When the cubic WRu2Zn(110) surface (space group Fm-3m) (8.6 Å slab) is calculated with BLYP, the average DOS within approximately ±0.2 eV of the Fermi level is 0.632 states/eV per atom.
When the (11-20) surface of CaZnPH (space group R-3m) (6.0 Å film) is calculated with DFT (r2SCAN), the ionisation energy is 4.27 eV.
When neutral hydrogen in an interstitial position in rhombohedral Y3Rh2 (space group R-3) (30 atoms per supercell, pure elements as reference) is calculated with DFT-PBEsol, the E_f is -0.95 eV.
When the orthorhombic LiCaBi(100) surface (space group Pnma) (3.8 Å slab) is calculated with hybrid DFT (HSE06), the average nearest-neighbour interatomic distance is 2.889 Å, the distance between the top and bottom atomic planes of the slab is 2.657 Å and the shortest interatomic distance is 2.799 Å.
We ran DFT (LDA) on vanadium on the titanium site in half-Heusler TiPtGe (space group F-43m) (1 of 8 replaced) (remark: doubtful: the moment doesn't fit the electron count, so bands are partly filled on this k-mesh) and found that its total magnetization of the cell is 0.777 Bohr magnetons and its maximum atom-resolved spin moment is 0.803 Bohr magnetons.
We ran DFT (r2SCAN) on the monoclinic Tl4SSe(010) surface (space group C2/m) (8.7 Å slab) and found that its average nearest-neighbour interatomic distance is 2.873 Å, its distance between the top and bottom atomic planes of the slab is 6.439 Å and its shortest interatomic distance is 2.767 Å.
We ran rev-vdW-DF2 on monoclinic CoCrS2Br2 (space group P21/m) and found that its total magnetic moment per atom is 0.50 μB per atom.
We ran rVV10 on an isolated sheet of orthorhombic Tl2O2ClBr (space group Pmm2) (2-layer slab) and found that its cleavage energy E_cl is 0.29 J/m^2.
When a neutral Ti-on-Au antisite (next to 8 Au, 2 Ti and 2 Zr) in ZrTiAu6 (space group C2/m) (32-atom cell) is calculated with DFT (r2SCAN), the average outward relaxation of the first-neighbor shell around the defect is -0.037 Å and the maximum host-atom displacement is 0.124 Å.
When the (11-20) surface of BaCuZn2 (space group R-3m) (8.5 Å film) is calculated with DFT (r2SCAN), the WF is 2.78 eV.
When the hexagonal AuCu5(10-10) surface (space group P-62m) (3.9 Å slab) is calculated with DFT (r2SCAN) (remark: doubtful), the average DOS within approximately ±0.2 eV of the Fermi level is 0.327 states/eV per atom.
We ran HSE12s on tetragonal SrAgAl3Ga3 (space group P4mm) and found that its average DOS within approximately ±0.4 eV of the Fermi level is 0.248 states/eV per atom and its SrAgAl6–SrAgGa6 mixing energy (P4/mmm endmembers as reference) is -17.13 meV per atom.
When tetragonal CdZn4S4Se (space group I-4m2) is calculated with DFT (r2SCAN), the theoretical band gap is 2.09 eV.
We ran r2SCAN+D4 on monoclinic BeMg2SeS2 (space group Cm) and found that its harmonic mean of the directional hole effective masses is 0.687 m_e.
When carbon on the nitrogen site in rhombohedral Ba2NH (barium hydride nitride) (space group R3m) (1 of 7 replaced) is calculated with DFT (r2SCAN), the cell parameter a is 3.973 Å, the unit-cell edge length c is 21.01 Å, the average nearest-neighbor distance at the 6-coordinate dopant site is 2.828 Å and the relative change in volume per atom is 1.560 %.
We ran DFT (r2SCAN) on gallium on the carbon site in monoclinic ZnCN2 (zinc carbodiimide) (space group C2) (1 of 8 replaced) and found that its total magnetization of the cell is 1 Bohr magnetons and its maximum atom-resolved spin moment is 0.607 Bohr magnetons.